First-principles data

## Mg2Si3O8 (No. 12), (1 1 0) slab, slab thickness = 9.4 Å
DFT-HSE06 results
average nearest-neighbor distance ⟨dNN⟩: 1.730 Å
geometric slab thickness excluding atomic radii: 9.047 Å
shortest interatomic distance d_min: 1.563 Å